Crystal & Symmetry & Theory & Result \\
\hline
NbNiP & Pnma, orthorhombic & DFT (r2SCAN) & average on-site harmonic force constant for niobium 212 N/m; average on-site harmonic force constant for nickel 146 N/m; average on-site harmonic force constant for phosphorus 219 N/m \\
half-Heusler ZrPdSn & - & DFT (r2SCAN) & average on-site harmonic force constant for zirconium 162 N/m; average on-site harmonic force constant for palladium 154 N/m; average on-site harmonic force constant for tin 150 N/m \\
Sr$_5$CaS$_6$ & C2/m, monoclinic & r2SCAN+rVV10 & average on-site harmonic force constant for strontium 91 N/m; average on-site harmonic force constant for calcium 72 N/m; average on-site harmonic force constant for sulfur 84 N/m \\
TaW & Fd$\bar{3}$m, cubic & DFT (r2SCAN) & average on-site harmonic force constant for tantalum 263 N/m; average on-site harmonic force constant for tungsten 247 N/m \\
LiCrP2O7 & P21 & r2SCAN+U & average on-site harmonic force constant for lithium 58 N/m; average on-site harmonic force constant for chromium 376 N/m; average on-site harmonic force constant for phosphorus 1025 N/m; average on-site harmonic force constant for oxygen 380 N/m \\
Na3Sn2ClF6 & R-3c & DFT (r2SCAN) & average on-site harmonic force constant for sodium 56 N/m; average on-site harmonic force constant for tin 195 N/m; average on-site harmonic force constant for chlorine 27 N/m; average on-site harmonic force constant for fluorine 93 N/m \\
CsLuSe$_2$ & R$\bar{3}$m, rhombohedral & r2SCAN+rVV10 & average on-site harmonic force constant for cesium 35 N/m; average on-site harmonic force constant for lutetium 117 N/m; average on-site harmonic force constant for selenium 92 N/m \\
Cs$_2$Li$_{14}$Pb$_3$O$_{14}$ & Immm, orthorhombic & DFT (r2SCAN) & average on-site harmonic force constant for cesium 56 N/m; average on-site harmonic force constant for lithium 84 N/m; average on-site harmonic force constant for lead 341 N/m; average on-site harmonic force constant for oxygen 144 N/m \\
NiSeO$_3$ (nickel selenite) & Pnma, orthorhombic & r2SCAN+U & average on-site harmonic force constant for nickel 156 N/m; average on-site harmonic force constant for selenium 515 N/m; average on-site harmonic force constant for oxygen 223 N/m \\
Li$_2$U$_3$O$_7$(PO$_4$)$_2$ & I4$_1$/amd, tetragonal & DFT (r2SCAN) & average on-site harmonic force constant for lithium 68 N/m; average on-site harmonic force constant for uranium 757 N/m; average on-site harmonic force constant for phosphorus 980 N/m; average on-site harmonic force constant for oxygen 287 N/m \\
Ho$_2$NiB$_4$O$_{10}$ & P2$_1$/c, monoclinic & r2SCAN+U & average on-site harmonic force constant for holmium 264 N/m; average on-site harmonic force constant for nickel 246 N/m; average on-site harmonic force constant for boron 476 N/m; average on-site harmonic force constant for oxygen 348 N/m \\
AgFe(SeO$_4$)$_2$ & C2/m, monoclinic & r2SCAN+U & average on-site harmonic force constant for silver 44 N/m; average on-site harmonic force constant for iron 230 N/m; average on-site harmonic force constant for selenium 889 N/m; average on-site harmonic force constant for oxygen 255 N/m \\
BaFe2Se3 & Pmc21 & r2SCAN+rVV10 & average on-site harmonic force constant for barium 39 N/m; average on-site harmonic force constant for iron 147 N/m; average on-site harmonic force constant for selenium 110 N/m \\
GdMoO$_4$F & P2$_1$/c, monoclinic & DFT (r2SCAN) & average on-site harmonic force constant for gadolinium 209 N/m; average on-site harmonic force constant for molybdenum 943 N/m; average on-site harmonic force constant for oxygen 258 N/m; average on-site harmonic force constant for fluorine 96 N/m \\
Li2NiO3 & C2/m & r2SCAN+U & average on-site harmonic force constant for lithium 66 N/m; average on-site harmonic force constant for nickel 580 N/m; average on-site harmonic force constant for oxygen 231 N/m \\
HoPt$_2$In & P6$_3$/mmc, hexagonal & DFT (r2SCAN) & average on-site harmonic force constant for holmium 106 N/m; average on-site harmonic force constant for platinum 109 N/m; average on-site harmonic force constant for indium 139 N/m \\